DFT results

We ran EAM (force field) on Au2Ag3 (Immm) (+5.4% shear strain between [010] and [100]) and found that its energy relative to the unstrained cell is 7.683 meV/atom and its shear stress is 2.720 GPa.
When PdNiCo2 (P4/nmm, No. 129) is calculated with DFT (LDA), the density of states within about 0.2 eV of the Fermi level is 1.088 states/eV per atom, the spin polarisation near the Fermi level is -66.09 %, the shear modulus (Hill average) is 111.1 GPa, the Young's modulus (Hill average) is 290.1 GPa, the elastic constant C11 is 432.2 GPa and the elastic constant C12 is 115.2 GPa.
When Ir2NpSi2 (P4/nmm, No. 129) is calculated with MS-PBEl (remark: not the ground state), the density of states within about 0.2 eV of the Fermi level is 1.010 states/eV per atom, the spin polarisation near the Fermi level is 54.67 % and the largest spin moment on one atom is 3.424 μB.
We ran DFT (PBEsol) on CrNi2Ga (P4/mmm) (remark: without LO-TO splitting) and found that its highest zone-center phonon frequency is 287 cm-1.
Measurements on BaSnO3 (cubic) find a band gap of 2.95 eV (single crystal, indirect, undoped, optical absorption). When BaSnO3 (R-3) (at 10 GPa) is calculated with DD-RSH-CAM, the calculated band gap is 6.06 eV.
We ran AM05 on Mn2CoSi3 (Cmmm) (remark: not the ground state) and found that its calculated band gap is 0.00 eV.
When BaZnSi (P63/mmc) is calculated with MACE-MPA-0 (machine-learned potential), the bulk modulus is 44 GPa.
We ran PBE0 on MgBeZn2Se4 (Ama2) (remark: doubtful: it includes the strain energy of another functional's geometry) and found that its energy relative to the I-42m order is 11.49 meV/atom.
When C3GeSi10 (R3m, No. 160) is calculated with DFT (r2SCAN), the density is 2.888 g/cm³, the mean distance to the nearest neighbour is 2.083 Å, the lattice constant a is 3.515 Å, the lattice constant c is 62.80 Å and the mean distance from the C site to its 4 nearest neighbours is 2.015 Å.
We ran DFT (r2SCAN) on Fe5CoGa2 (Pbam) and found that its density of states within about 0.4 eV of the Fermi level is 0.456 states/eV per atom, its spin polarisation near the Fermi level is -30.79 % and its largest spin moment on one atom is 2.706 μB.
We ran DFT (r2SCAN) on SrAg3 (R-3m) and found that its density of states within about 0.2 eV of the Fermi level is 0.337 states/eV per atom and its mean Fermi velocity is 8.721 10⁵ m/s.
We ran DFT (PBEsol) on Ga3Ir4FeLa2 (P-4m2, No. 115) (remark: not the ground state) and found that its density is 11.94 g/cm³, its mean distance to the nearest neighbour is 2.633 Å, its lattice constant a is 4.213 Å, its lattice constant c is 10.28 Å and its mean distance from the Ga site to its first shell of neighbours is 2.486 Å.